{"formula": "α-cristobalite SiO2(101) surface with 4.9 single silanol groups per nm²", "case": "band of the bend of CH bonded to two C and Hf (the 4th highest in wavenumber of 5 such; 2 modes per cell) at the reacting site before the step O-Hf(C5H5)(OH)2* + H2O → O-Hf(OH)3* + CpH (earlier: HfCp(NMe2)3 binds at O-H and loses NMe2 as HNMe2, then H2O replaces the grafted group's NMe2 with OH, releasing HNMe2 (twice)), 1.6 nm² cell", "xc": "rev-vdW-DF2", "remark": "such values missed their lab check in r2SCAN+rVV10", "intensity-weighted band center in the harmonic approximation [1/cm]": 886}